First-principles data

- wurtzite AlN with Ca on 4.17% of the cation sites and V on 2.08% of the cation sites, stress-free, one quasi-random Al45Ca2VN48 cell: r2SCAN+rVV10 piezoelectrically stiffened longitudinal sound velocity along the c axis 10.63 km/s
- gas-phase silylation Ta((CH3)3CN)(N(CH3)2)3 + Si2H6 → Ta((CH3)3CN)(N(CH3)2)2(SiH3) + SiH3N(CH3)2: transition-state theory with Eckart tunneling on ωB97M-V//ωB97X-D3(BJ) (remark: not checked against measurements) log10 of the ratio of reaction rate to collision rate at 100 °C in the high-pressure limit -14.9, log10 of the ratio of reaction rate to collision rate at 200 °C in the high-pressure limit -13.2, log10 of the ratio of reaction rate to collision rate at 300 °C in the high-pressure limit -12.0, log10 of the ratio of reaction rate to collision rate at 400 °C in the high-pressure limit -11.2
- the reaction Ir(C2H4)F5* → IrF5* + C2H4* on Ir(111): harmonic transition-state theory on rev-vdW-DF2 (remark: this method missed its lab check on barriers; only an estimate, as no saddle converged) log10 k_fwd (s⁻¹) at 200 °C -5.6, log10 k_fwd (s⁻¹) at 300 °C -1.9, log10 k_fwd (s⁻¹) at 400 °C 0.7, base-10 logarithm of the per-site reverse rate constant in s⁻¹ at 300 °C and unit coverages -4.8
- Ru(0001), with a full layer of H in fcc hollows, O atom (in C2H5O; bonded to C, and to 3 Ru of the surface) of reacted MeCHO (turned into C2H5O (with H from the slab, on Ru)), coverage 0.99 per nm²: PBEsol ΔSCF on r2SCAN+rVV10 geometries (remark: other products may be lower) O 1s binding energy (referenced to the Fermi level, calibrated to one measured line) 531.56 eV
- Ta–Au pair (neutral atoms, isolated), classical trajectories on the repulsive branch of the lowest potential curve found, at the stated c.m. energy: scalar-relativistic PBE0 (remark: not checked against measurements) σ_MT(E = 100 eV) 5.41 Å², σ_MT(E = 300 eV) 3.64 Å², σ_MT(E = 1000 eV) 2.20 Å², σ_MT(E = 3000 eV) 1.30 Å²
- Cl transfer from adsorbed SiH2Cl to the Si/Ti-terminated C54-TiSi2(131) surface (unit cell with a < b < c) to give SiH2* and Cl*: harmonic transition-state theory on RPBE//rev-vdW-DF2 log10 k_fwd (s⁻¹) at 200 °C 10.2, log10 k_fwd (s⁻¹) at 300 °C 10.7, log10 k_fwd (s⁻¹) at 400 °C 11.0, base-10 logarithm of the per-site reverse rate constant in s⁻¹ at 300 °C and unit coverages 2.8
- TiCl2(a) + H(a) → TiCl(a) + HCl(a) on Al3Ti(110) (Al-terminated): RPBE//rev-vdW-DF2 activation barrier from reactants adsorbed at infinite separation 1.58 eV
- Ti2CN in I41/amd, W migration by the vacancy mechanism, an ordered alloy, on Ti's site, paired with a vacancy of Ti: r2SCAN meta-GGA (remark: not checked against measurements; activation energies built on it missed their lab check) migration energy along [100] 4.85 eV, upper bound on the barrier to 3D long-range migration, E_m 5.44 eV, peak energy of the highest impurity–vacancy exchange step, measured from the most strongly bound impurity–vacancy pair 4.85 eV
- the gas-phase dissociative ionization e⁻ + AlCl(NMe2) → Al(NMe2) + Cl⁺ + 2 e⁻: CCSD(T)//ωB97X-D3(BJ) (remark: not checked against measurements) thermochemical threshold E_th(0 K) 16.19 eV
- Si(100)-(2×1) with two H per dimer, one on each dimer atom, reaction SiH2I2 → SiH2I* + I* (opening one of the surface's Si-Si bonds), cell footprint 1.18 nm²: rev-vdW-DF2//r2SCAN+rVV10 (remark: not checked against measurements) ΔE, separated reactants → adsorbed products -0.33 eV
- non-crystalline SiO2, one Ne atom, closest guest–host pair Ne···O at 2.43 Å, in one cell's bottleneck, bounded by a ring of 7 Si plus 7 O and centred 2.26 Å from the nearest atom of the glass without the guest: r2SCAN+rVV10 (remark: not checked against measurements; a learned potential made the glass) activation energy of permeability (peak of the lowest-barrier path across the glass, gas-phase reference) 0.26 eV, E_a for diffusion (highest transition state on the easiest route through the glass vs. the most stable site) 0.42 eV, ZPE correction to the activation energy of permeation 0.03 eV
- amorphous mixed oxide of indium, gallium and zinc in the atomic proportions 4:2:3, Zn atom (bonded to 3 O; to 4 O without the defect; 1.86 Å from the defect) at an O vacancy (charge 0; the missing O was bonded to 1 In, 1 Ga and 1 Zn; nearest metals In at 1.4 Å, Zn at 1.9 Å, Zn at 2.7 Å, Ga at 3.1 Å and In at 3.4 Å): r2SCAN meta-GGA (remark: such values missed their lab check; a learned potential made the glass; the sign means little, as η is near 1) ⁶⁷Zn quadrupolar coupling constant C_Q 17.6 MHz, asymmetry parameter η of the electric field gradient tensor 0.94
- gas-phase ion-pair formation e⁻ + InMe(SiH3) → InMe⁺ + SiH3⁻ + e⁻: ωB97M-V//ωB97X-D3(BJ) (remark: not checked against measurements) thermochemical threshold E_th(0 K) 7.09 eV
- amorphous In-Ga-Zn oxide (In:Ga:Zn = 1:2:1), O atom (bonded to 2 Ga and 1 Zn at 1.81 to 2.00 Å), defect-free, quenched sample 1: r2SCAN meta-GGA (remark: such values missed their lab check; a learned potential made the glass) NQCC C_Q for ¹⁷O 6.02 MHz, asymmetry parameter η of the electric field gradient tensor 0.49
- amorphous HfO2 with 6.7 OH per nm², HfI4 adsorbed on a full inhibitor layer of acetic acid (bound by AcOH + OH* → C2H3O2* + H2O; 6.7 per nm²), 1.19 nm² cell, gas at 10 Pa: transition-state theory on r2SCAN+rVV10 (remark: not checked against measurements; one patch of a glass that a learned potential made; with estimated vibrations) log10 of the equilibrium fractional coverage by the intact molecule at 250 °C, ignoring reactions -0.2
- gaseous GaCl2(AsH3)⁻, singlet, anion of: (arsine)dichlorogallium: ωB97X-D3(BJ) shortest Ga–Cl bond length (central atom to ligand) 2.379 Å, center-to-ligand d_max(Ga–Cl) 2.402 Å, internuclear separation R(Ga–As) 3.296 Å, smallest angle between Ga–As and Ga–Cl bonds at the same Ga atom 69 degrees, largest ∠As–Ga–Cl 78 degrees, θ(Cl–Ga–Cl) 97 degrees
- the gas-phase oxidative addition RhCl(PF3)2 + N2H4 → Rh(NH2)2Cl(PF3)2: ωB97X-D3(BJ) q_Hirshfeld(Rh) in the first reactant 0.13 e, reacting N–N bond distance in reactant 2 1.42 Å, Mayer bond order of the reacting N–N bond in the second reactant 1.08, partial atomic charge (Hirshfeld) on the reacting nitrogen of the second reactant -0.23 e
- Si on W sites at the (211) twin boundary in C11b WSi2, 0.85 nm² per antisite atom: RPBE (remark: not checked against measurements) change in interfacial cohesion per antisite atom from the Rice-Wang thermodynamic model (negative = embrittling), antisite atom relaxed to its most stable site on either fracture surface -2.13 eV
- the gas-phase dissociative electron attachment e⁻ + Y(OH)3 → Y(OH)2 + OH⁻: B2GP-PLYP-D3(BJ)//ωB97X-D3(BJ) (remark: not checked against measurements) thermochemical threshold E_th(0 K) 3.53 eV
- arsenic-doped 4H-SiC (P6_3mc) containing 3.0×10²¹ cm⁻³ of substitutional As_Si (6.25% of that sublattice), neutral impurity under periodic boundary conditions, cubic-like (k) site surrounded by 4 C, site-symmetry group 3m, cell held at the undoped r2SCAN lattice, without spin-orbit coupling: LAK on r2SCAN geometries (remark: the same calculation in HSE06 missed its lab check; another form is close in energy, and other methods may prefer it) theoretical doping-induced band gap change between the host-like band edges -0.101 eV
- amorphous GaZnO_x (Ga/Zn = 1/1), Zn atom (bonded to 4 O; 3.25 Å from the defect) at interstitial H (charge +1; as a hydroxyl; nearest metals Zn at 2.3 Å, Zn at 2.4 Å, Zn at 2.5 Å, Zn at 2.8 Å and Zn at 3.2 Å): LAK on r2SCAN geometries (remark: such values missed their lab check; a learned potential made the glass) ⁶⁷Zn quadrupolar coupling constant C_Q -15.6 MHz
- Ru2Al3 in I4/mmm, no. 139, cobalt incorporated on the aluminum sublattice (CoAl), Al site with multiplicity 2 and Wyckoff letter a: PBEsol + defect scattering theory (remark: not checked against measurements; it's magnetic in only some functionals) Δρ_0,avg/c in the dilute limit 62.9 μΩ cm per at.%
- LiPdIn2 in Fm-3m, no. 225, (001)-oriented single crystal, current in the (001) plane at 90° to [110], completely diffuse boundary scattering at the surfaces: r2SCAN + a Boltzmann size-effect model (remark: not checked against measurements; its bulk resistivity comes from a calculation that missed its lab check) resistivity at 295 K for a film thickness of 5 nm 19.0 μΩ cm, resistivity at 295 K for a film thickness of 10 nm 14.6 μΩ cm, resistivity at 295 K for a film thickness of 20 nm 12.1 μΩ cm
- Pd3P in Pnma, no. 62, r2SCAN-optimized geometry with lattice parameters c < a < b: r2SCAN + SOC ballistic conductance per unit area across the (001) plane 0.431 ×10¹⁵ S/m², ballistic conductance per unit area across the (100) plane 0.415 ×10¹⁵ S/m², ballistic conductance per unit area across the (010) plane 0.371 ×10¹⁵ S/m², ballistic conductance per unit area across the (110) plane 0.423 ×10¹⁵ S/m², ballistic conductance per unit area across the (101) plane 0.421 ×10¹⁵ S/m², ballistic conductance per unit area across the (011) plane 0.413 ×10¹⁵ S/m²